Computed values

Crystal	Space group	System	Theory	Remark	Result	measured
MgHfCo2	Fm-3m, No. 225	-	r2SCAN meta-GGA	-	crystal density 9.515 g cm⁻³; average nearest-neighbor distance ⟨d_NN⟩ 2.629 Å; cell length a 6.072 Å; average of the 8 shortest interatomic distances from the Hf site 2.629 Å	-
SbTeSe4	C2/m	C2/m order	r2SCAN+D3(BJ)	-	crystal density 5.833 g cm⁻³; average nearest-neighbor distance ⟨d_NN⟩ 2.793 Å	-
Nb6PdGa	P3, No. 143	-	r2SCAN meta-GGA	-	crystal density 8.860 g cm⁻³; average nearest-neighbor distance ⟨d_NN⟩ 2.636 Å; cell length a 7.301 Å; c lattice constant 8.935 Å	-
Cu4UO5	I4/m, No. 87	-	r2SCAN meta-GGA	-	crystal density 8.034 g cm⁻³; average nearest-neighbor distance ⟨d_NN⟩ 1.964 Å; cell length a 6.932 Å; c lattice constant 4.923 Å; average of the 6 shortest interatomic distances from the Cu site 2.315 Å	-
TiNbCo3Al3	Pmm2, No. 25	-	r2SCAN meta-GGA	doubtful	crystal density 5.972 g cm⁻³; average nearest-neighbor distance ⟨d_NN⟩ 2.513 Å; cell length a 2.917 Å; cell length b 4.327 Å; c lattice constant 8.779 Å; average of the 14 shortest interatomic distances from the Co site 2.782 Å	-
Pt5Au3	R-3m, No. 166	-	DFT (PBEsol)	-	crystal density 20.73 g cm⁻³; average nearest-neighbor distance ⟨d_NN⟩ 2.803 Å; cell length a 5.605 Å; c lattice constant 13.83 Å; average of the 12 shortest interatomic distances from the Au site 2.809 Å	-
CdZr2Mo	P4/mmm, No. 123	-	r2SCAN meta-GGA	-	crystal density 7.978 g cm⁻³; average nearest-neighbor distance ⟨d_NN⟩ 2.928 Å; cell length a 3.438 Å; average of the 14 shortest interatomic distances from the Cd site 3.241 Å	-
Ba2CoZnN2	Pmmm	-	DFT (PBEsol)	-	crystal density 6.246 g cm⁻³; average nearest-neighbor distance ⟨d_NN⟩ 2.154 Å; cell length a 3.552 Å; cell length b 3.837 Å; c lattice constant 8.329 Å; average of the 2 shortest interatomic distances from the Zn site 1.918 Å	-
LuPd5Ge2	Immm, No. 71	-	DFT (PBEsol)	-	crystal density 10.77 g cm⁻³; average nearest-neighbor distance ⟨d_NN⟩ 2.494 Å; cell length a 3.698 Å; cell length b 7.174 Å; c lattice constant 9.909 Å; average of the 20 shortest interatomic distances from the Lu site 3.378 Å	-
cubic titanium(IV) oxide	Fm-3m, No. 225	-	r2SCAN meta-GGA	-	crystal density 4.789 g cm⁻³; average nearest-neighbor distance ⟨d_NN⟩ 2.080 Å; cell length a 4.803 Å; average of the 8 shortest interatomic distances from the Ti site 2.080 Å	TiO2 (tetragonal): density = 4.25 g/cm³ (theoretical (fully dense))
Zr6NiIn2	P-62m, No. 189	-	r2SCAN meta-GGA	-	crystal density 7.128 g cm⁻³; average nearest-neighbor distance ⟨d_NN⟩ 2.844 Å; cell length a 8.078 Å; c lattice constant 3.445 Å; average of the 9 shortest interatomic distances from the In site 3.055 Å	-
C7H3F2P	P2_1/m, No. 11	-	r2SCAN+D3(BJ)	-	crystal density 1.535 g cm⁻³; average nearest-neighbor distance ⟨d_NN⟩ 1.248 Å; cell length a 3.847 Å; cell length b 7.659 Å; conventional unit-cell parameter β 90.17 °; average distance from the P site to its first coordination shell 1.547 Å	-